Computed values

Calculations on the reaction Al(CH3CH(CH2)CH3)3* → Al(CH3CH(CH2)CH3)2* + CH3CH(CH2)CH3* on Al/Ni-terminated NiAl(110) precovered with 1.2 iPr-amd per nm² (1.64 nm² cell, iPr-amd: N,N'-diisopropylacetamidinate) with r2SCAN+rVV10//rev-vdW-DF2 (remark: the same calculation in rev-vdW-DF2 missed its lab check on clean surfaces' barriers; getting through the layer probably has a higher barrier; it binds differently on the clean surface) yield an energy of the transition state less that on the clean surface, both relative to the gas of 0.93 eV.

With r2SCAN+rVV10//rev-vdW-DF2, we obtain for the decomposition of CH3OH* into CH2OH* and H* over Rh(211) with MeCp preadsorbed at 1.7 × 10¹⁴ cm⁻² (1.78 nm² cell) (remark: the same calculation in rev-vdW-DF2 missed its lab check on clean surfaces' barriers; the layer has a lower arrangement that the search missed; the slab's lower magnetic state isn't used; the clean surface's cell may differ in width) an energy of the transition state less that on the clean surface, both relative to the gas of 0.13 eV.

With optB88-vdW//rev-vdW-DF2, we obtain for Ti(CH3)Cl3* dissociation to Ti(CH2)Cl3* + H* over Cl-precovered (10.3 nm⁻²), Si-terminated C54-TiSi2(111) (1.36 nm² cell) (remark: the same calculation in rev-vdW-DF2 missed its lab check on clean surfaces' barriers; the layer has a lower arrangement that the search missed; the surface itself rearranges; counts from the reactant's rearranged layer; the top may be too high, as its layer is in a higher form than the reactant's; may include a further rebuilding of the surface; the clean surface was searched harder than the layer; it binds differently on the clean surface) an energy of the transition state less that on the clean surface, both relative to the gas of 1.32 eV.

Calculations on the reaction N2H4* → 2 NH2* on Ru(10-15) precovered with 0.6 cymene per nm² (1.69 nm² cell, cymene: p-cymene) with RPBE//rev-vdW-DF2 (remark: the search may have missed a lower arrangement of the layer; the clean surface's cell may differ in width) yield an energy of the transition state less that on the clean surface, both relative to the gas of 0.39 eV.

With RPBE//rev-vdW-DF2, we obtain for WBr5* → WBr4* + Br* on Si-terminated tetragonal WSi2(112) with 5.6 Br/nm² preadsorbed (1.24 nm² cell) (remark: the layer has a lower arrangement that the search missed; the surface itself rearranges; the layer rearranges into a lower form than its reference; it binds differently on the clean surface) an energy of the transition state less that on the clean surface, both relative to the gas of 6.00 eV.

With rev-vdW-DF2, we obtain for the reaction SiH3CH3* → CH3* + SiH3* on Co/Si-terminated CoSi(100) precovered with 8.5 Cl per nm² (1.17 nm² cell) (remark: this method missed its lab check on clean surfaces' barriers; the saddle has no imaginary mode on a rigid slab; the layer rearranges into a higher form than its reference, and a lower one may exist; it binds differently on the clean surface; the clean surface's value is doubtful) an energy of the transition state less that on the clean surface, both relative to the gas of 2.81 eV.

With RPBE//rev-vdW-DF2, we obtain for the reaction Cu(P(CH3)3)(acac)* → Cu(P(CH3)3)* + acac* on Al-terminated θ-CuAl2(001) precovered with 16.4 H per nm² (1.83 nm² cell, acac: acetylacetonate) (remark: the surface itself rearranges; the layer rearranges into a higher form than its reference, and a lower one may exist; may include a further rebuilding of the surface; the clean surface's value is doubtful; further bonds break past the saddle) an energy of the transition state less that on the clean surface, both relative to the gas of 2.37 eV.

With RPBE//rev-vdW-DF2, we obtain for the reaction IrF6* → IrF5* + F* on Ir(211) precovered with 11.0 F per nm² (1.09 nm² cell) (remark: the barrier may be too high, as the path starts above the reactants' lowest state; the layer rearranges into a higher form than its reference, and a lower one may exist; a lower path, on which other bonds change too, may exist; it binds differently on the clean surface) an energy of the transition state less that on the clean surface, both relative to the gas of 4.00 eV.